First-principles data

| Compound | Symmetry | System | Functional | Remark | Log10 of the solubility in He atoms per host atom (100 °C) | Log10 of the solubility in He atoms per host atom (400 °C) | Log10 of the solubility in He atoms per host atom (800 °C) |
|---|---|---|---|---|---|---|---|
| TiSi2 | Cmcm, no. 63 | helium at an interstitial site, at 1 bar He, assuming no compound formation | r2SCAN | not checked against measurements | -63.3 | -38.3 | -26.6 |
| Al | Fm-3m, no. 225 | helium at an interstitial site, at 1 bar He, assuming no compound formation | PBEsol on rescaled r²SCAN geometries | not checked against measurements | -52.2 | -31.5 | -21.8 |